| formula | case | functional | remark | result |
|---|---|---|---|---|
| F on O's site in amorphous InGaZnO4 | mean over sites | HSE06 (relaxed in HSE06) | a learned potential made the glass; not checked against measurements; some sites trap no further electrons; some of its traps are shallow in r2SCAN, and may ionise in a larger cell | (+/-) charge transition level below the CBM -0.75 eV |
| peroxide defect formed by hole self-trapping (charge state +2) in amorphous In-Ga-Zn-O (In:Ga:Zn = 4:1:1) | on atoms no more than a few Å from an O site at the VB top that originally had Zn–O bonds of 1.91 and 1.91 Å and one In–O bond of 2.12 Å | r²SCAN | a learned potential made the glass; not checked against measurements, and a related check on crystals missed; a single hole may be bound too weakly; one site in one model | (2+/+) charge transition level below the CBM 1.09 eV; (2+/+) charge transition level above the VBM 0.02 eV |
| Bi adatom on a freestanding h-BN monolayer | - | dielectric-dependent range-separated hybrid r²SCAN | the conduction band edge is a weakly bound state; such values missed their lab check | donor ionization energy (+/0) 6.02 eV; (0/-) charge transition level below the CBM 1.38 eV |
| substitutional N on the O site in amorphous In-Zn-O (In:Zn = 2:1) | O site, original bond lengths 1.90 Å (Zn), 2.05 Å (In), 2.08 Å (In) | HSE06 (relaxed in HSE06) | a learned potential made the glass; not checked against measurements, and a related check on crystals missed; the RPA puts such levels lower in energy; one site in one model; includes a lasting rearrangement of the glass | (+/-) charge transition level below the CBM 0.41 eV |
| interstitial O in amorphous In-Ga oxide (In:Ga = 2:1) | at a site where it rests at charge 0 as a peroxide ion, with O bonded to Ga at 2.07 Å, In at 2.31 Å, In at 2.55 Å, and O bonded to In at 2.14 Å, In at 2.19 Å | HSE06 (relaxed in HSE06) | a learned potential made the glass; not checked against measurements, and a related check on crystals missed; the RPA puts such levels lower in energy; one site in one model | (0/2-) charge transition level below the CBM 0.69 eV |
| N on O's site in amorphous In-Ga-Zn oxide (In:Ga:Zn = 1:2:1) | at an O site originally bonded to Ga at 1.95 Å, Ga at 1.98 Å, Zn at 2.03 Å, In at 2.16 Å | r²SCAN | a learned potential made the glass; not checked against measurements, and a related check on crystals missed; the RPA puts such levels lower in energy; one site in one model | (+/-) charge transition level below the CBM 0.73 eV |
| substitutional N on the O site in amorphous In-Zn-O (In:Zn = 1:1) | O site coordinated by two Zn (1.95, 2.08 Å) and two In (2.07, 2.14 Å) in the pristine host | DD-PBE0 | a learned potential made the glass; not checked against measurements, and a related check on crystals missed; a single hole may be bound too weakly; one site in one model | donor ionization energy (+/0) 1.26 eV; (0/-) charge transition level below the CBM 1.22 eV; (+/0) charge transition level above the VBM 1.36 eV; acceptor ionization energy (0/-) 1.40 eV |
| interstitial O in amorphous Ga-Zn oxide (Ga:Zn = 1:2) | at a site where it rests at charge 0 as a peroxide ion, with O bonded to Zn at 1.97 Å, Zn at 2.04 Å, Zn at 2.20 Å, and O bonded to Zn at 2.01 Å, Ga at 2.20 Å, Zn at 2.50 Å | HISS | a learned potential made the glass; not checked against measurements, and a related check on crystals missed; one site in one model; includes a lasting rearrangement of the glass | (0/2-) charge transition level below the CBM 1.21 eV; (0/2-) charge transition level above the VBM 2.50 eV |